| Crystal | Symmetry | Theory | Result |
|---|---|---|---|
| BaZnSnS4 | Fdd2 | r²SCAN | n_a 2.232; index of refraction for b-polarized light 2.101; index of refraction for c-polarized light 2.315 |
| β-copper(I) thiocyanate | P6_3mc | r²SCAN | ordinary index of refraction n_o (E ⊥ c) 1.938; index of refraction for c-polarized light 2.500 |